Calculations on rhombohedral Cs3LiNp3Se8 (R-3m) with r²SCAN+rVV10 yield a mean Bader effective charge QB of Cs of 0.80 e, a mean Bader effective charge QB of Li of 0.91 e, a mean Bader effective charge QB of Np of 1.91 e and a mean Bader effective charge QB of Se of -1.13 e.

Calculations on Cs2AcIO6 (R-3m) with HSE yield a computed energy gap of 4.06 eV.